Formula, Space group, System, Functional, Remark, Result
zincblende GaAs, F-43m, "Sb replacing Ga (Sb_Ga), overall spin moment 1 μB when the defect charge is +1, 0 μB when it is 0", r2SCAN, such values missed their lab check, "relaxation energy (charge +1, from the geometry of charge 0) 0.13 eV; Huang Rhys factor (charge +1, from the geometry of charge 0) 11; effective phonon energy (charge +1, along the +1/0 configuration coordinate) 11 meV; relaxation energy (charge 0, from the geometry of charge +1) 0.11 eV; Huang Rhys factor (charge 0, from the geometry of charge +1) 9.1; effective phonon energy (charge 0, along the +1/0 configuration coordinate) 11 meV"
"O/Ru(0001) at θ = 1/4 ML, hcp hollow sites, (2×2)", -, "band of the bend of CH bonded to two C and Pt (mixed with the C-C stretch of CH bonded to two C and Pt; the 5th highest in wavenumber of 7 such; one mode per cell) at the reacting site after the step Pt(MeCp)Me3 → Pt(MeCp)Me2* + Me*, cell covering 1.0 square nanometres", r2SCAN+rVV10, the product may have lower forms, share of the named motion in the band 48 %
a-InGaO (In:Ga = 2:1), -, "O atom (bonded to 2 In and 1 Ga; to 3 In without the defect; 3.18 Å from the defect) at interstitial H (charge -1; as a hydroxyl; nearest metals In at 2.8 Å, In at 2.8 Å, In at 3.0 Å, In at 3.0 Å and In at 3.2 Å)", HSE06 on r2SCAN geometries, "such values missed their lab check; a learned potential made the glass; metals trap two of the electrons, and in HSE06 such forms are almost never as stable as charge +1; includes a lasting rearrangement of the glass", quadrupole coupling C_Q of ¹⁷O 3.87 MHz
amorphous In-Ga-Zn oxide (In:Ga:Zn = 2:1:3), -, "O atom (bonded to 1 In, 1 Ga and 1 Zn at 1.84 to 2.12 Å), defect-free, quenched sample 7", r2SCAN with semicore states, such values missed their lab check; a learned potential made the glass, quadrupole coupling C_Q of ¹⁷O 4.84 MHz
hydroxylated (101) face of α-cristobalite SiO2 with 4.9 OH nm⁻² present as single silanols, -, "band of the O-H stretch of OH bonded to Hf (one mode per cell) at the reacting site after the step O-Hf(OMe)3* + H2O → O-Hf(OH)(OMe)2* + MeOH (earlier: Hf(OMe)4 monomer binds at O-H and loses OMe as MeOH), cell covering 1.6 square nanometres", r2SCAN+rVV10, the product may have lower forms, mean length of the stretching bonds 0.962 Å; Cartesian force constant between the bond's two atoms (along the bond) 49.9 eV/Å²
gaseous [AlI3]2, -, name: aluminium triiodide dimer, G0W0@ωB97X-D3(BJ)//ωB97X-D3(BJ), not checked against measurements, "binding energy of occupied level 8 (counted from the highest, with levels of like energy grouped) 11.6 eV; binding energy of occupied level 9 (counted from the highest, with levels of like energy grouped) 12.3 eV; binding energy of occupied level 10 (counted from the highest, with levels of like energy grouped) 12.6 eV; binding energy of occupied level 11 (counted from the highest, with levels of like energy grouped) 14.6 eV; binding energy of occupied level 12 (counted from the highest, with levels of like energy grouped) 21.1 eV; binding energy of occupied level 13 (counted from the highest, with levels of like energy grouped) 22.1 eV"
GaAlSb2, P-4m2, "C on Al's site, an ordered alloy", G₀W₀@r2SCAN + r2SCAN+rVV10 relaxation energies, "spin-orbit coupling matters here, and is left out; a charge may not be stable; not converged with the cell's size; not checked against measurements", transition level above valence band (0/-1) 1.07 eV
B1 MgO, -, "H–Ga complex (H_i–Ga_Mg), charge -1, spin 1/2, about C3v symmetry, nucleus: Mg with 6 O at 1.94 to 2.13 Å, 4.21 Å from the atom with the most spin, mean of 3 alike", HSE06, this charge is never the stable one; the isotropic part lacks core polarization, principal ²⁵Mg hyperfine value (smallest in size) -2.60 MHz; principal ²⁵Mg hyperfine value (middle in size) -2.60 MHz; principal ²⁵Mg hyperfine value (largest in size) -3.05 MHz
precursor complex for the gas-phase SiH(CH3)3 + SiHCl → CH3SiH(CH3)SiHClCH3 insertion, -, spin-zero state, r2SCAN-D4//ωB97X-D3(BJ), not checked against measurements, enthalpy at 298 K relative to the separated reactants -56.5 kJ/mol
a-InZnO (In:Zn = 5:1), -, "In atom (with a share of the trapped electrons; neighbours O at 2.09, 2.19, 2.27 and 2.56 Å; nearest metal In at 3.20 Å; 1.71 Å from the defect) at an O vacancy with one H 3.4 Å away (charge -1; as H on metal; the missing O was bonded to 3 In and 1 Zn; the metals nearest to the vacant site are In at 1.7 Å, In at 2.0 Å, In at 2.4 Å, In at 2.5 Å and Zn at 3.7 Å)", HSE06 ΔSCF on r2SCAN geometries, "not checked against measurements; a learned potential made the glass; the structure isn't a minimum in HSE06; it may ionize in a larger cell; metals trap two of the electrons, and in HSE06 such forms are almost never as stable as charge +1; without the cell's charged background, about 0.2 eV higher per unit of positive charge", core-level In 3d binding-energy shift (relative to its element's mean in the defect-free film) -0.39 eV
tetragonal Ta4N3, I4/mmm, "Os in an interstitial position (Os_i), rock-salt (B1) derivative with ordered vacancies", PBEsol on r2SCAN geometries, not checked against measurements, solution energy (against bulk Os) 7.03 eV
a-GaZnO (Ga:Zn = 2:1), -, "O atom (neighbours Ga at 1.93 Å (which has 4 O), Ga at 1.94 Å (4 O), Zn at 2.03 Å (4 O), Ga at 2.09 Å (5 O); 3.52 Å from the defect) at an O vacancy holding one H (charge +1; as H on metal; the missing O was bonded to 3 Ga; nearest metals Ga at 1.6 Å, Ga at 2.7 Å, Ga at 3.2 Å, Ga at 3.4 Å and Zn at 3.4 Å)", HSE06 ΔSCF on r2SCAN geometries, "not checked against measurements; a learned potential made the glass; without the cell's charged background, about 0.2 eV higher per unit of positive charge", core-level O 1s binding-energy shift (relative to its element's mean in the defect-free film) 0.10 eV